Q: What does r²SCAN+rVV10 give for a substrate-free GeO₂ film (tetragonal rutile, P42/mnm) with (110) orientation and 6 layers of cations (bare 2×1 supercell of 36 Å² with 1 Hf substituting for Ge, dopants in cation layer 2 from the surface) (remark: this method missed its lab check)?
A: The segregation energy from the film's middle (negative if favorable) is -0.186 eV per Hf.